Calculated properties

LiMgPtGa (space group P-3m1) / r²SCAN+rVV10 / ΔHf: -0.66 eV per atom
Sc2Nb3Si4 (space group P2_1/c) / r2SCAN meta-GGA / ΔHf: -0.87 eV per atom